Computed values

At the r²SCAN level, PdPt<sub>3</sub>W<sub>2</sub> (Pmm2) shows a mean atoms-in-molecules (AIM) charge on W of 1.12 e, a mean atoms-in-molecules (AIM) charge on Pd of -0.32 e and a mean atoms-in-molecules (AIM) charge on Pt of -0.64 e.

According to r2SCAN shifted to the HSE06 gap, KMoO<sub>6</sub>P (Fddd) has a refractive index n along [100] at λ = 589 nm of 1.78, a n<sub>b</sub>(589 nm) of 1.80 and an index of refraction for c-polarized light (589 nm) of 1.92.